| Formula | Symmetry | Case | Theory | Remark | Result |
|---|---|---|---|---|---|
| Mg2Zn6S5Se3 | P3m1 | Cu substituting for Zn (site 3 of 6), 1 in 18 | r2SCAN | - | lattice constant a 3.916 Å; lattice constant c 25.79 Å; mean distance from the doped site to its 4 nearest neighbours 2.352 Å; change in volume per atom -0.469 % |
| Nb8Ge | Fmmm, #69 | (110) slab, 8.3 Å film | r2SCAN | - | surface energy 2.25 J/m² |
| ordered ScMnSi0.75Ge0.25 | Pm, #6 | - | r2SCAN | - | calculated band gap 0.00 eV |
| CaAl2Te4 | I422, #97 | (100) slab, 12.0 Å film | PET-MAD-S 1.6 (machine-learned potential) | - | surface energy 0.14 J/m² |
| Fe2Pt3 | Fdd2 | neutral Pt vacancy (site 1 of 2), 30-atom cell, Pt-rich | PBEsol | - | formation energy 1.59 eV |
| FePt2 | I4/mmm, #139 | (001) slab, 11.3 Å film | r2SCAN | - | density of states within about 0.2 eV of the Fermi level 0.613 states/eV per atom; spin polarisation near the Fermi level -40.29 %; largest spin moment on one atom 3.385 μB; orbital moment of the most magnetic element 0.029 μB |
| Ta4W | - | (100) slab, about 7 Å thick ({210} on the underlying cubic axes), with Mo for the outermost Ta | r2SCAN | - | work function 4.09 eV |
| PtAg3 | Pm-3m, #221 | (311) slab, 7.3 Å film | PBEsol | - | surface energy 1.46 J/m² |
| SnGe4C | I-4m2 | Ga substituting for Ge (next to 2 Ge and 2 Sn), 1 in 20 | r2SCAN+D3(BJ) | - | density of states within about 0.4 eV of the Fermi level 0.135 states/eV per atom |
| V3Au2 | I4/mmm, #139 | - | PBEsol | - | density of states within about 0.2 eV of the Fermi level 0.795 states/eV per atom; shear modulus (Hill average) 58.13 GPa; Young's modulus (Hill average) 158.6 GPa; elastic constant C11 269.1 GPa; elastic constant C12 146.5 GPa; elastic constant C13 171.6 GPa |
| MgCd2O3 | Cmc21 | (100) surface, 10.5 Å film | sX-LDA | - | calculated smallest direct gap 2.261 eV |
| RbNdO2 | R-3m, #166 | (11-20) slab, 3.6 Å film | r2SCAN | - | electron affinity 0.96 eV |
| WMn2Pt9 | P4/mmm, #123 | neutral missing Pt atom (site 1 of 4), 24-atom cell | PBEsol+DMFT | - | largest lasting moment of a d shell in the paramagnet 4.015 μB; largest instantaneous moment of a d shell 4.102 μB |
| Bi10Te3 | R-3m, #166 | neutral antisite Bi on the Te sublattice (6-fold site), 52-atom cell | r2SCAN+D3(BJ) | - | density of states within about 0.4 eV of the Fermi level 0.163 states/eV per atom |
| HfNb2Si2 | P4/mbm, #127 | - | SG4 | - | calculated band gap 0.00 eV |
| Ti3Nb2CN4 | I4mm, #107 | neutral missing Ti atom (site 3 of 3), 50-atom cell, from the pure elements | r2SCAN+SOC | doubtful: it includes the strain energy of another functional's geometry | formation energy 2.66 eV |
| KLiS | - | (100) slab, about 13 Å thick, with Rb for the outermost K | HISS+SOC | - | calculated band gap 3.61 eV |
| ordered Hg0.4Zn0.6S0.8Se0.2 | I-4m2, #119 | (100) slab, 3.9 Å film | LDA | - | calculated smallest direct gap 2.089 eV |
| Mn2Co3Ni3 | P4mm, #99 | neutral antisite Ni on the Co sublattice (next to 4 Co, 4 Mn and 4 Ni), 32-atom cell, from the pure elements | PBEsol | - | formation energy 0.07 eV |
| TiRh2Si | I4/mmm, #139 | (100) slab, 7.8 Å film | HSE12s+SOC | doubtful: it includes the strain energy of another functional's geometry | surface energy 2.54 J/m² |
| TaTi2C3 | P-3m1, #164 | N incorporated on the C sublattice (next to 3 Ta and 3 Ti), 1 in 12 | HSE06 | - | substitution energy -1.23 eV |
| Sn5Ge8Si | Cm | Sb substituting for Sn (site 2 of 5), 1 in 15 | r2SCAN+SOC | doubtful: it includes the strain energy of another functional's geometry | substitution energy 0.59 eV |
| Ti6Al2PN | C2/m | - | r2SCAN+D3(BJ) | - | formation energy -0.88 eV per atom |
| ZrS | P4/nmm, #129 | (100) slab, 16.1 Å film | PBEsol | - | work function 3.38 eV |
| GdZnAsO | P4/nmm, #129 | neutral antisite Zn on the As sublattice, 32-atom cell | PBEsol | - | mean outward shift of the defect site's first shell of neighbours -0.071 Å; largest shift of a host atom 0.090 Å |
| Y5SnS4 | I4/m, #87 | (001) slab, 11.2 Å film | r2SCAN | - | calculated band gap 0.00 eV |
| CaScB4 | P6/mmm, #191 | (11-20) slab, 9.5 Å film | HSE06 | - | work function 3.02 eV |
| WSnS2Se2 | Cm | sheet, 1 layer | r2SCAN+rVV10 | - | formation energy -0.25 eV per atom |
| ordered In0.25Ga0.75P0.5As0.5 | Amm2, #38 | Sn incorporated on the As sublattice, 1 in 8 | r2SCAN | doubtful | substitution energy 1.93 eV |
| L12 TaRh3 | - | In incorporated on the Ta sublattice, 1 in 8 | PBEsol | - | density of states within about 0.4 eV of the Fermi level 0.679 states/eV per atom |
| BaGa2Al4 | Cmmm, #65 | (110) slab, 8.6 Å film | LDA | - | work function 4.13 eV |
| TiFeSi | P-62m, #189 | neutral antisite Si on the Ti sublattice, 27-atom cell, from the pure elements | r2SCAN | doubtful | formation energy 2.52 eV |